First-principles data

compound, space group, theory, remark, result
lithium plutonium chloride (LiPuCl6), P-31m, r2SCAN+rVV10, -, hole mass (in the ab plane) 17 m_e; hole mass (along c) 2.6 m_e
MoIr2Al8 intermetallic, Immm, DFT (r2SCAN), -, volume 15 Å³/atom
Mn2AsPO7, Cm, r2SCAN+U, -, elastic constant (C46) 2.8 GPa
Ba2Ni3Fe8Sb2O22, C2/m, r2SCAN+U, -, other spins edge below the valence band top 0.41 eV; other spins edge above the conduction band bottom 0.62 eV
C9H10O4, P1, r2SCAN+rVV10, -, mean Bader charge (C) 0.33 e; mean Bader charge (H) 0.18 e; mean Bader charge (O) -1.21 e
Ti3NS3, P2_1/m, DFT (r2SCAN), -, states at the Fermi level 0.45 per eV per atom
Sc6AgGa5 intermetallic, Cmmm, DFT (r2SCAN), "metallic, and in good metals electrons carry most of the heat", bulk over shear modulus 2.22; longitudinal sound speed 5.08 km/s; transverse sound speed 2.70 km/s; mean sound speed 3.01 km/s; Debye temperature 337 K; minimum lattice thermal conductivity 0.82 W/(m K)
lanthanum rhodium antimonide (La5Rh2Sb), I4/mcm, DFT (r2SCAN), -, magnetisation 0.026 T; spin polarisation at Fermi level -22 %
manganese scandium zirconium sulfide (MnSc2ZrS6), R3, DFT (r2SCAN), -, magnetic moment 0.0 μB/atom
K2PuO2Cl4, C2/m, r2SCAN+U, -, formation energy -2.2 eV/atom
cadmium beryllium sulfide (CdBeS2), Pmc2_1, DFT (r2SCAN), -, gap slope with pressure 32.3 meV/GPa; theoretical gap slope with log volume -2.39 eV; theoretical least direct gap slope with log volume -2.39 eV; hydrostatic bulk modulus 74.0 GPa
Ba2PuO6, C2/m, hybrid DFT (HSE06), -, theoretical band gap 0.9 eV